monoclinic cesium rubidium gold fluoride (CsRbAuF6) [Cm, monoclinic] (+1% biaxial strain in the (010) plane) was studied in PET-MAD-S 1.6 (machine-learned potential), where its volume equals 18.0 Å³/atom.